{"formula": "hexagonal GeSb4Te7", "sg": "P-3m1", "case": "Al_Sb defect (site 2 of 2), 1-in-16 replacement", "xc": "MACE-MPA-0 (machine-learned potential)", "remark": "doubtful: it includes the strain energy of another functional's geometry", "substitution energy E_sub [eV]": -0.41}
{"formula": "TiCoNiGa", "sg": "F-43m", "case": "W substituting for Ti, 1 in 8", "xc": "DFT-r2SCAN", "substitution energy E_sub [eV]": 2.10}
{"formula": "trigonal Zr2Ta2AlC3", "sg": "P3m1", "case": "Ge_C defect (site 4 of 6), 1-in-24 replacement", "xc": "DFT-r2SCAN", "substitution energy E_sub [eV]": 4.14}
{"formula": "tetragonal La2Pd4AgSi3", "sg": "P-4m2", "case": "Sb_Si defect (4-fold site), 1-in-12 replacement", "xc": "BEEF-vdW", "substitution energy E_sub [eV]": -0.71}
{"formula": "trigonal BaSrPd2P2", "sg": "P-3m1", "case": "S_P defect, 1-in-8 replacement", "xc": "DFT-HSE06", "substitution energy E_sub [eV]": -1.10}
{"formula": "CoSb2-type IrN2", "case": "Sb_Ir defect, 1-in-16 replacement", "xc": "SevenNet-l3i5 (machine-learned potential)", "substitution energy E_sub [eV]": 0.25}
{"formula": "Ta7Mo", "sg": "Pmmm", "case": "V substituting for Ta (site 4 of 5), 1 in 28", "xc": "PET-MAD-S 1.6 (machine-learned potential)", "substitution energy E_sub [eV]": 0.13}
{"formula": "tetragonal La5InTe4", "sg": "I4/m", "case": "P_Te defect, 1-in-16 replacement", "xc": "PET-OMat-S (machine-learned potential)", "substitution energy E_sub [eV]": -0.04}
{"formula": "tetragonal Mg2Ir5B2As", "sg": "P4/mbm", "case": "F_B defect, 1-in-12 replacement", "xc": "PET-MAD-S 1.6 (machine-learned potential)", "substitution energy E_sub [eV]": 0.93}
{"formula": "trigonal In2Al4As3Sb3", "sg": "P3m1", "case": "Te_Sb defect (site 3 of 3), 1-in-12 replacement", "xc": "r2SCAN+D3(BJ)-ATM", "remark": "doubtful", "substitution energy E_sub [eV]": 0.12}
{"formula": "γ-GaSe", "case": "Pb_Ga defect (site 2 of 2), 1-in-14 replacement", "xc": "rVV10", "substitution energy E_sub [eV]": 1.55}
{"formula": "NiAs-type PtSn", "sg": "P63/mmc", "case": "Na substituting for Sn, 1 in 16", "xc": "DFT-HSE06", "substitution energy E_sub [eV]": 1.11}
{"formula": "tetragonal Nb2PtPd9", "sg": "P4/mmm", "case": "In_Pd defect (site 3 of 4), 1-in-18 replacement", "xc": "DFT-r2SCAN", "remark": "doubtful", "substitution energy E_sub [eV]": 1.48}
{"formula": "cubic MgScRhZn", "sg": "F-43m", "case": "Cu_Rh defect, 1-in-8 replacement", "xc": "OFR2", "remark": "doubtful: it includes the strain energy of another functional's geometry", "substitution energy E_sub [eV]": 0.77}
{"formula": "tetragonal Al4P3As", "sg": "P-4m2", "case": "Ga_Al defect (next to 4 P), 1-in-16 replacement", "xc": "DFT-r2SCAN", "substitution energy E_sub [eV]": 0.47}
{"formula": "monoclinic KN2O2SF5", "sg": "P21/m", "case": "P_N defect (2-fold site), 1-in-8 replacement", "xc": "BEEF-vdW", "substitution energy E_sub [eV]": -0.46}
{"formula": "bixbyite Y2O3", "case": "Na_Y defect (site 1 of 2), 1-in-16 replacement", "xc": "DFT-PBEsol", "substitution energy E_sub [eV]": 9.23}
{"formula": "trigonal Pt2AuZn7", "sg": "P3m1", "case": "Al_Pt defect (8-fold site), 1-in-6 replacement", "xc": "DFT-r2SCAN", "substitution energy E_sub [eV]": 1.73}
{"formula": "L10 NiFe", "case": "Cd_Fe defect, 1-in-16 replacement", "xc": "DFT-r2SCAN", "remark": "doubtful: it includes the strain energy of another functional's geometry", "substitution energy E_sub [eV]": 1.28}
{"formula": "trigonal Ga2AlN2As", "sg": "P3m1", "case": "Zn_Al defect (3-fold site), 1-in-6 replacement", "xc": "DFT-HSE06", "substitution energy E_sub [eV]": 0.45}
{"formula": "tetragonal V2Ru3Zn", "sg": "P4/mmm", "case": "Cu_Ru defect (next to 6 Ru and 8 V), 1-in-12 replacement", "xc": "DFT-PBEsol", "substitution energy E_sub [eV]": 0.58}
{"formula": "orthorhombic YIrSn", "sg": "Pnma", "case": "Pt_Ir defect, 1-in-8 replacement", "xc": "r2SCAN+SOC", "remark": "doubtful: it includes the strain energy of another functional's geometry", "substitution energy E_sub [eV]": -0.77}
{"formula": "hexagonal PuH3", "sg": "P63/mmc", "case": "La_Pu defect, 1-in-6 replacement", "xc": "DFT (LDA)", "substitution energy E_sub [eV]": -0.58}
{"formula": "trigonal ZrSn4S4Se6", "sg": "P3m1", "case": "Sb_Se defect (site 4 of 6), 1-in-18 replacement", "xc": "DFT (LDA)", "remark": "doubtful: it includes the strain energy of another functional's geometry", "substitution energy E_sub [eV]": 1.54}